DFT results

r2SCAN + spin-orbit coupling run on LaFe4P12 in Im-3, r2SCAN structure finished: Sharvin conductance per unit area through the (001) plane = 0.197 ×10¹⁵ S/m², Sharvin conductance per unit area through the (110) plane = 0.207 ×10¹⁵ S/m², Sharvin conductance per unit area through the (111) plane = 0.215 ×10¹⁵ S/m²
LAK run on Al2Ti in Cmmm, r2SCAN structure, axes a < c < b finished: Sharvin conductance per unit area through the (111) plane = 0.417 ×10¹⁵ S/m²